DFT results

When CsCu2H3 [Cmcm, No. 63] is calculated with r2SCAN meta-GGA, the electron density of states mass is 1.5 m_e, the effective density of conduction states at 300 K is 4.7e+19 per cm³, the distance to the next conduction band is 0.00 eV, the hole mass is 1.0 m_e, the hole density of states mass is 3.2 m_e and the effective density of valence states at 300 K is 1.4e+20 per cm³.

We ran r²SCAN+rVV10 on H3TeSBr3 [P1, No. 1] and found that its mean Bader charge (H) is 0.16 e, its mean Bader charge (Te) is 0.73 e, its mean Bader charge (S) is 0.13 e and its mean Bader charge (Br) is -0.45 e.